DFT results

Ti3B3N [Cmcm, No. 63], (010) slab / RPBE / E_ads(O) from RPBE: -1.867 eV
MgCu2GeSe4 [Pmn21, No. 31], neutral vacant selenium site / DFT (r2SCAN) / change in total cell magnetization due to one vacancy: 0.00 μB